Calculated properties

Compound & System & Method & Remark & Result \\
\hline
(101) surface of α-cristobalite SiO2 with 4.9 Q³ silanols/nm² & band of the symmetric C-H stretch of CH3 bonded to N (6 modes per cell) at the reacting site after the step Al-O-H* + Hf(NMe2)4 → Al-O-Hf(NMe2)3* + HNMe2 (earlier: AlMe3 monomer binds at O-H and loses Me as CH4, then H2O replaces the grafted group's Me with OH, releasing CH4 (twice)), 1.6 nm² surface cell & r2SCAN+rVV10 & the product may have lower forms & d_avg of the bonds involved in the stretching mode 1.100 Å; Cartesian IFC between the bonded atoms in the bond direction 27.7 eV/Å² \\
hydroxylated (-111) surface of monoclinic HfO2 with 2.3 terminal OH/nm² and 2.3 bridging OH/nm² & band of the O-H stretch of OH bonded to Hf (one mode per cell) at the reacting site before the step O-H* + MoOCl4 → O-MoOCl3* + HCl, 1.3 nm² surface cell & r2SCAN+rVV10 & other bonds also changed, which the equation doesn't show & d_avg of the bonds involved in the stretching mode 0.961 Å; Cartesian IFC between the bonded atoms in the bond direction 49.7 eV/Å² \\
Si(001)-(2×1) surface terminated with hydrogen except at the reaction site & band of the symmetric B-H stretch of BH2 bonded to two Si (one mode per cell) at the reacting site after the step BH3(g) → BH2* + H* (at neighbouring atoms of two dimers in one row (bare Si and bare Si)), 2.4 nm² surface cell & DFT-PBEsol & the product may have lower forms & d_avg of the bonds involved in the stretching mode 1.211 Å \\
(0001) face of beta-Si3N4 carrying 6.0 NH2 sites and 6.0 NH sites per nm² & band of the antisymmetric N-H stretch of weakly hydrogen-bonded NH2 bonded to Si (5 modes per cell) at the reacting site before the step N-MoF5* + N2H4 → N-MoF4(NHNH2)* + HF (earlier: MoF6 binds at N-H and loses F as HF; one surface proton had also moved), 1.5 nm² surface cell & DFT-PBEsol & - & d_avg of the bonds involved in the stretching mode 1.021 Å \\
bare Co(0001) & band of the C-C stretch of CH bonded to two C (mixed with the bend of CH bonded to two C; bend of CH bonded to two C and two Co; the 3rd highest in wavenumber of 4 such; one mode per cell) at the reacting site after the step aniline → NHPh* + H* (aniline dissociates at a bond to H), 0.8 nm² cell & rev-vdW-DF2 & the product may have lower forms & d_avg of the bonds involved in the stretching mode 1.437 Å \\
bare Ru(0001) & band of the symmetric Ru-O stretch of O bonded to C and three Ru (mixed with the motion of the slab's own bonds; skeletal bend at Ru bonded to O and 9 Ru; one mode per cell) at the reacting site before the step OMe* → O* + CH3* (earlier: OMe is adsorbed alone), 1.0 nm² cell & DFT-PBEsol & - & d_avg of the bonds involved in the stretching mode 2.136 Å \\
a-InGaZnO4 surface at a coverage of 6.9 OH/nm² & band of the antisymmetric Zn-O stretch of O bonded to Hf and two Zn (one mode per cell) at the reacting site before the step O-H* + O-HfCl3* → (O)2HfCl2* + HCl (earlier: HfCl4 binds at O-H and loses Cl as HCl), 1.2 nm² surface cell & rev-vdW-DF2 & one small patch, and a learned potential made the glass & d_avg of the bonds involved in the stretching mode 1.972 Å \\
hydroxylated α-Al2O3(0001) surface with 15.3 bridging OH groups per nm² & band of the O-H stretch of hydrogen-bonded OH bonded to two Al (the higher in wavenumber of 2 such; one mode per cell) at the reacting site after the step O-H* + (O)2MoF4* → (O)3MoF3* + HF (earlier: MoF6 binds at O-H and loses F as HF, then the grafted group loses F as HF to another O-H), 1.4 nm² surface cell & rev-vdW-DF2 & the product may have lower forms & d_avg of the bonds involved in the stretching mode 0.985 Å \\